ZrPd2Al5 (I4/mmm, #139) / PBEsol (remark: without LO-TO splitting) / highest-frequency Γ mode without LO–TO splitting 331 1/cm
In5N4P (R3m, #160) / PBEsol / DOS near EF (about ±0.2 eV) 0.064 states/eV per atom / GH 39.71 GPa / VRH Young's modulus 106.6 GPa / elastic stiffness c11 176.4 GPa / elastic stiffness c12 84.88 GPa / elastic stiffness c13 71.13 GPa
LiBa4B3N6 (Im-3m, #229) / PBEsol / enthalpy of formation -1.1 eV per atom
MgSc2Pd3 (P4/mmm, #123) / r²SCAN / length of lattice vector a 3.287 angstrom / c lattice constant 9.567 angstrom / theoretical density 6.965 g/cc / average distance from each atom to its closest neighbor 2.811 angstrom / average distance from Sc to its 14 nearest neighbors 3.014 angstrom
CsK2Au3Sb2 (R-3m, #166), neutral potassium vacancy defect, 32-atom cell, from the pure elements / LDA (remark: doubtful: it includes the strain energy of another functional's geometry) / E_form 2.1 eV
Sc3Rh2(0001) (P-3m1, #164), 5.5 Å film / PET-OMat-S (machine-learned potential) / γ_surf 0.8 J/m^2
IrCoGe4 (P4/mmm, #123) / LDA / calculated VBM–CBM gap 0.0 eV
MgLi2SiSe2S2 (C2) / PET-OMat-S (machine-learned potential) / B0 40 GPa
HfAuN (Pmmn, #59) / r2SCAN+SOC / volume 16 Å³/atom
PdPtGe(100) (I-4m2, #119), 6.0 Å film / HSE06 (remark: doubtful: the k-mesh, or the interpolation on it, may be too coarse) / E_vac − EF 4.7 eV
TiNbCo2Pt2Al2 (C222, #21) / LDA (remark: doubtful: it includes the strain energy of another functional's geometry) / TiCoPtAl–NbCoPtAl mixing energy (I-4m2 endmembers as reference) 10.12 meV/atom
Sr8MgIn2(001) (Immm, #71), 16.1 Å film / PBEsol / DOS near EF (about ±0.2 eV) 0.747 states/eV per atom
Nb4W3Mo4, film, in (110) orientation,, about 9 Å thick (on the ordered crystal's own axes) / HSE06 / DOS near EF (about ±0.2 eV) 0.571 states/eV per atom
Zr4CuC2N (R-3m, #166), neutral copper vacancy defect, 32-atom cell, from the pure elements / PBEsol / E_form 0.7 eV
MnRhP (P-62m, #189), arsenic-for-phosphorus substitution (next to 3 Mn and 6 Rh), 1 in 9 / PBEsol / DOS near EF (about ±0.4 eV) 0.521 states/eV per atom / spin polarization near EF -46.02 % / M_tot per cell 27.77 Bohr magnetons / maximum local spin moment 3.143 Bohr magnetons
Mg3Ga2Al(010) (Ibam, #72), 14.2 Å film / r²SCAN / average distance from each atom to its closest neighbor 2.743 angstrom / slab thickness between the outermost nuclei 11.69 angstrom / minimum distance between any two atoms 2.680 angstrom
ZrNb2CN2 (P-3m1), (10-10) surface, 5.5 Å film / TM / calculated VBM–CBM gap 0.0 eV
MgCu6Zn6 (P6/mmm, #191) / PET-MAD-S 1.6 (machine-learned potential) / frequency of the lowest Γ-point optical mode (negative values denote imaginary frequencies) 38.69 1/cm
L12 Mn3Sb (Pm-3m) / rev-vdW-DF2 / magnetization M 2.3 μ_B/atom
Y2Sb (I4/mmm, #139), bismuth-for-antimony substitution, 1 in 10 / r2SCAN+D3(BJ)-ATM+SOC / DOS near EF (about ±0.4 eV) 1.004 states/eV per atom
Y2Cr2CSi2 (C2/m, #12), neutral chromium antisite on the yttrium site, 28-atom cell, from the pure elements / PET-OMat-S (machine-learned potential) / E_form 3.4 eV
LaGe3 (R-3m, #166), neutral lanthanum vacancy defect (site 2 of 2), 48-atom cell, Ge-rich / PET-MAD-S 1.6 (machine-learned potential) / E_form 1.3 eV
TiV3(100) (P4/nmm, #129), 8.9 Å film / BEEF-vdW (remark: doubtful: it includes the strain energy of another functional's geometry) / γ_surf 2.3 J/m^2
GeSiCSn(010) (Pmm2, #25), 9.4 Å film / BEEF-vdW / DOS near EF (about ±0.2 eV) 0.328 states/eV per atom